Simulation summary

[r2SCAN+rVV10] one Pt atom on free-standing monolayer h-BN with a six-atom hole (one ring) whose 6 rim atoms each carry one H, where it lands (remark: this method missed its lab check): distance from the sheet's mid-plane = 2.02 Å
[r2SCAN+rVV10//rev-vdW-DF2] Ru(C2H5)(CO)(ads) → Ru(CO)(ads) + C2H5(ads) on Ru(10-15) (remark: the same calculation in rev-vdW-DF2 missed its lab check): activation barrier from the adsorbed reactant = 0.34 eV
[r2SCAN+rVV10] rutile-structured TiO2 with Ti-site Ce substitution (4 in 8 f.u.), one special quasirandom structure, relaxed to zero stress, P1, a ≤ b in the ideal rutile setting (remark: this method missed its lab check; the rutile cell is partly reconstructed; the cell is polar, so this may be a frozen ferroelectric's response; undoped rutile TiO2 comes out much too soft): soft-mode frequency along a = 134 cm-1, soft-mode frequency along b = 186 cm-1, soft-mode frequency along c = 237 cm-1, soft-mode share of the ionic permittivity along a = 0.10, soft-mode share of the ionic permittivity along b = 0.12, soft-mode share of the ionic permittivity along c = 0.18
[vdW-DF2] HBr on clean Cu(100), 0.99 intact molecules per nm² (remark: the same calculation in r2SCAN+rVV10 missed its lab check; at best metastable, as a reacted form is lower in r2SCAN+rVV10): adsorption energy (negative if bound) = -0.19 eV
[DD-RSH-CAM] InAs, Ru-for-In substitution (Ru_{In}): distance from the Ru atom to its nearest neighbour, As (charge 0) = 2.40 Å, displacement of the Ru atom from the lattice site (charge 0) = 0.03 Å
[r2SCAN+rVV10] rock salt Al0.83Sc0.17N with La on 8.33% of the cation sites, stress-free, one quasi-random Al36Sc8La4N48 cell: effective coordination number of N = 4.9, mean bond length of N = 2.061 Å
[r2SCAN-D4//ωB97X-D3(BJ)] gas-phase reaction CoCp(CO) + Si(OH)(CH3)(OSiH3)2 → CoH(OSi(CH3)(OSiH3)2)Cp(CO), second reactant: a molecular model of a silanol beside a methyl; surface modeled: a low-k organosilicate (remark: not checked against measurements): activation enthalpy at 298 K (from separated reactants, singlet path) = 26.2 kJ/mol
[DFT (r2SCAN)] heavily Bi-doped 4H-SiC (P6_3mc) with 2.08% substitution on the C sublattice (1.0×10²¹ cm⁻³), charge-neutral periodic doping, hexagonal site bonded to 4 silicon atoms, cell fixed to the undoped r2SCAN lattice, dopant site symmetry 3m, no spin-orbit interaction (remark: not checked against measurements; another form is close in energy, and other methods may prefer it): shift of the conduction band edge on doping (aligned at the host's cores) = -0.100 eV, spectral weight kept by the conduction band edge = 95 %, share of the conduction band edge on Bi = 2.7 %
[PBEsol ΔSCF on r2SCAN+rVV10 geometries] amorphous InGaZnO4 with 6.9 OH per nm², surface O atom (bonded to H and In, and to Al of the adsorbate; 0.4 Å above the adsorbate-free surface's top heavy atom) beside the adsorbed product of the step O-H* + AlMe3 → O-AlMe2* + CH4, coverage 0.86 per nm² (remark: its lab check passed, but had no case like this; one small patch, and a learned potential made the glass; the surface is metastable, as it has a lower form; the product may have lower forms): core-level O 1s binding energy (from the vacuum level of the adsorbate-free surface, calibrated to one measured line) = 536.80 eV, core-level O 1s binding-energy shift (relative to the substrate's own line) = 2.15 eV
[RPBE-D3//r2SCAN+rVV10] Si2Cl6 on non-crystalline Si3N4 with surface densities of 4.3 NH2 and 4.3 NH per nm², 0.86 intact molecules per nm² (remark: not checked against measurements; one small patch, and a learned potential made the glass; the surface is metastable, as it has a lower form): adsorption energy (negative if bound) = -0.89 eV
[HSE06 ΔSCF on r2SCAN+rVV10 geometries] OH-terminated amorphous SiO2 (4.1 OH nm⁻²), Al atom (bonded to 3 N, and to O of the surface) of intact adsorbed Al(NMe2)3, coverage = 0.69/nm2 (remark: its lab check passed, but had no case like this; one small patch, and a learned potential made the glass; the surface is metastable, as it has a lower form; its calibration, in a metal, may not carry over; at best metastable, as a reacted form is lower): core-level Al 2p3/2 binding energy (from the vacuum level of the adsorbate-free surface, calibrated to one measured line) = 79.38 eV
[LAK ΔSCF on r2SCAN geometries] amorphous multicomponent oxide with In, Ga and Zn cations in a mole ratio of 5:1:6, In atom (neighbours O at 2.06, 2.15, 2.18 and 2.32 Å; H at 1.81 Å; nearest metal Zn at 3.10 Å; 1.81 Å from the defect) at an O vacancy holding one H (charge -1; as H on metal; the missing O was bonded to 3 In; nearest metals In at 1.9 Å, In at 2.2 Å, In at 2.4 Å, In at 2.5 Å and Ga at 3.6 Å) (remark: not checked against measurements; a learned potential made the glass; it may ionize in a larger cell; metals trap two of the electrons, and in HSE06 such forms are almost never as stable as charge +1; includes a lasting rearrangement of the glass; without the cell's charged background, about 0.2 eV higher per unit of positive charge): core-level In 3d binding-energy shift (relative to its element's mean in the defect-free film) = 0.24 eV
[DFT (r2SCAN)] RuAl (space group Pm-3m, no. 221), freestanding [111]-oriented nanowire, 0.44 nm in diameter,, 6-atom Al3Ru3 repeat unit (remark: magnetic here, unlike the bulk, perhaps spuriously): largest atomic magnetic moment = 0.92 μB, lowest atomic magnetic moment (negative if opposed to the largest) = -0.04 μB, net sum of the atomic magnetic moments (per 6-atom cell) = 2.64 μB
[HSE06 ΔSCF on r2SCAN+rVV10 geometries] OH-terminated amorphous Al2O3 (7.2 OH nm⁻²), surface Al atom (bonded to 5 O, and to N of the adsorbate; 1.9 Å below the adsorbate-free surface's top heavy atom) beside intact adsorbed HNEtMe, coverage = 0.90/nm2 (remark: one small patch, and a learned potential made the glass; the surface is metastable, as it has a lower form; its calibration, in a metal, may not carry over): core-level Al 2p3/2 binding energy (from the vacuum level of the adsorbate-free surface, calibrated to one measured line) = 79.63 eV
[RPBE//r2SCAN+rVV10] clean m-HfO2(001), etch step CH2F2(g) → CH2F (on 1 Hf and 1 O) + F (on 2 Hf) (CH2F2 breaking its C-F bond), 1.06 nm² supercell (remark: not checked against measurements; the surface is metastable, as it has a lower form): adsorption energy before reaction (negative if bound) = 0.01 eV, reaction energy (from the separated reactants to the product) = -2.17 eV
[optB88-vdW on rev-vdW-DF2 geometries] bare Mo(110), ordered monolayer of the carboxylic acid C12H24O2 (R-COOH → RCOO* + ½ H2, R = undecyl) (remark: not checked against measurements; a small difference, which magnifies errors; at one density or more, a carboxylate has bent over, and binds through its carbon too): reaction energy per added molecule (on going from 3.58 to 4.09 per nm², negative if favourable) = -3.1 eV, reaction energy per added molecule (on going from 4.09 to 4.77 per nm², negative if favourable) = -3.6 eV
[PBE0-D3(BJ)/SMD//B3LYP-D4 with no outer waters] reaction of [WO2(C2H3O2)(OH)3]²⁻ with C2H4O2 in water to give [WO2(C2H3O2)2(OH)2]²⁻ and H2O, ligand, in any protonation state: acetate (remark: not checked against measurements, and ωB97M-V/SMD's mean absolute error on binding constants is 8.1 log units): log10 of the equilibrium constant at 25 °C = 3.6
[ωB97M-V//ωB97X-D3(BJ)] gaseous RuMeF3, name: trifluoro(methyl)ruthenium (remark: a ground state's spin is unsure): electronic energy of the singlet relative to the triplet = 0.05 eV
[ωB97M-V//r2SCAN+rVV10] amorphous WO3 surface bearing 4.1 OH groups per square nanometer, a model of the native oxide on W metal, reaction C3H9Si* + H2 → C3H10Si + H* at a full inhibitor layer of (dimethylamino)trimethylsilane (bound by SiMe3(NMe2) + H* → SiC3H9* + C2H7N; 2.7 per nm²), surface cell area 1.46 nm² (remark: r2SCAN+rVV10 missed its lab check on layers' densities and losses; one patch of a glass that a learned potential made): reaction energy (from the separated reactants to the adsorbed products) = 1.19 eV, reaction energy (from the separated reactants to the separated products) = 1.66 eV, desorption energy of the gaseous product = 0.47 eV
[LAK on r2SCAN geometries] In2O3 in the amorphous phase, H atom (neighbours In at 1.94 Å (which has 4 O), In at 1.96 Å (5 O); nearest O at 2.64 and 2.67 Å) at an O vacancy holding two H (charge +2; as one H on metal and a hydroxyl; the missing O was bonded to 4 In; nearest metals In at 2.0 Å, In at 2.1 Å, In at 2.7 Å, In at 2.8 Å and In at 3.8 Å) (remark: such values missed their lab check, which had only other elements; a learned potential made the glass): quadrupole coupling C_Q of ²H = 0.054 MHz, field-gradient asymmetry η = 0.19
[r2SCAN+rVV10] bare β-Ga2O3(010), reaction MoO2Cl2 → MoO2Cl* + Cl* (dissociative adsorption), 1.37 nm² cell (remark: not checked against measurements): adsorption energy before reaction (negative if bound) = -3.33 eV, reaction energy (from the separated reactants to the product) = -3.45 eV, reaction energy (from the separated reactants to the product, at the best site found) = -4.66 eV
[LDA on rescaled PBEsol geometries] MoSi2, [1-10] step on the (110) surface, C11b structure, unreconstructed, one layer high, from the vicinal (2 2 -1) surface with terraces 15.6 Å wide, third lowest-energy edge termination in PBEsol at midway chemical potentials, whose least coordinated atom is Mo with 5 neighbours, with 1 fewer Si atom per period than the crystal and its terraces would have (remark: such dipoles came out smaller than the few measured ones): step dipole moment per period (positive if it lowers the work function) = 0.510 D
[DFT (r2SCAN)] GaN, defect pair of a vacancy on the Ga sublattice and H at an interstitial site (V_{Ga}–H_{i}), charge -2, Cs symmetry, local vibrational mode: the 2nd highest of 4, a bend or wag of H across its bond to N: harmonic wavenumber = 1043 cm-1, harmonic wavenumber (¹⁵N in place of ¹⁴N at an N 1.03 Å from the defect's H) = 1041 cm-1
[r2SCAN-D4//ωB97X-D3(BJ)] gas-phase protolysis Pt(MeCp)(CH3)3 + HCl → Pt(MeCp)(CH3)2Cl + CH4 (remark: the same calculation in ωB97M-V missed its lab check on activation energies): transition-state enthalpy at 298 K (relative to the separated reactants, singlet path, step 1 of 2) = 90.7 kJ/mol
[transition-state theory on HSE06-D3(BJ)//r2SCAN+rVV10] amorphous Ta2O5 surface with an OH density of 4.7 nm⁻², reaction O-H* + MoCl5 → O-MoCl4* + HCl at a full inhibitor layer of acetic acid (bound by AcOH + OH* → C2H3O2* + H2O; 3.9 per nm²), less one molecule per cell,, 1.27 nm² surface unit cell, gas-phase pressure of 10 Pa (remark: not checked against measurements; one patch of a glass that a learned potential made; the slab has a lower form; with estimated vibrations): Arrhenius activation energy of the reaction from the adsorbed state (400 °C) = 0.95 eV, log10 of the rate constant of the reaction from the adsorbed state in s⁻¹ (400 °C) = 6.1, log10 of the reverse rate constant in s⁻¹ (400 °C) = 5.4, log10 of the reaction probability per collision (400 °C) = 0.0
[LDA on r2SCAN+rVV10 geometries] a shorted capacitor of polar (Pca21) Hf0.5Zr0.5O2 (001) between W(110) electrodes, 8 cation planes thick, ordered alloy, bcc W strained to fit the film, abrupt single-domain model, polarization counted from cubic fluorite, with 1/2 O removed and 1/2 F added for each outermost cation at its top interface (remark: not checked against measurements; such voltages were far off in lab checks, mostly with the wrong sign): built-in voltage (top electron barrier minus bottom, at zero displacement field) = -0.19 V
[ωB97M-V//ωB97X-D3(BJ)] precursor complex in the gas-phase ligand metathesis of Rh(CH2CHCH2)(CO)2 with AlCl3 giving RhCl(CO)2 and Al(CH2CHCH2)Cl2, singlet spin state (remark: not checked against measurements): enthalpy at 298 K relative to the separated reactants = -107.2 kJ/mol
[DFT (r2SCAN)] amorphous In-Ga-Zn oxide (In:Ga:Zn = 2:1:2), In atom (bonded to 5 O; 3.89 Å from the defect) at an O vacancy holding one H (charge +1; as H on metal; the missing O was bonded to 3 In and 1 Ga; nearest metals Ga at 1.9 Å, In at 2.2 Å, In at 2.4 Å, In at 2.5 Å and Ga at 3.4 Å) (remark: such values missed their lab check, which had only other elements; a learned potential made the glass): quadrupole coupling C_Q of ¹¹⁵In = 268 MHz, field-gradient asymmetry η = 0.73
[optB88-vdW//r2SCAN+rVV10] bare TiN(100), reaction [C4H10O3Si]H* + Ru(EtCp)2 → [C4H10O3Si]Ru(EtCp)* + EtCpH (Ru(EtCp)2 = bis(ethylcyclopentadienyl)ruthenium) at a full inhibitor layer of butyltrihydroxysilane (bound by Si(nBu)(OH)3 → SiC4H11O3* + ½ H2; 5.6 per nm²), 1.78 nm² cell (remark: not checked against measurements; from a constrained structure, not a true saddle; its electronic state is in doubt): activation barrier (from the adsorbed state) = 8.86 eV
[RPBE//rev-vdW-DF2] the reaction CH3CHCH3* → CH3CHCH2* + H* on Al-terminated γ-TiAl(110) (remark: not checked against measurements): reaction energy (each species adsorbed separately) = 0.10 eV
[r2SCAN+rVV10] (Zn, Ti)-codoped GaN in the rocksalt structure (25% and 25% of cation sites, respectively), zero stress, one Ga24Zn12Ti12N48 special quasirandom structure (SQS): volume per cation site = 19.21 Å³
[r2SCAN+rVV10] HfO2 + 6.25 at.% Ti (cation basis), orthorhombic Pbca, antipolar, polar-phase (111) in-plane lattice, ε_∥ = -1%, this phase in its lowest-energy epitaxial orientation, single quasirandom Hf30Ti2O64 supercell (remark: not checked against measurements): energy relative to the polar Pca21 film = -22.1 meV per formula unit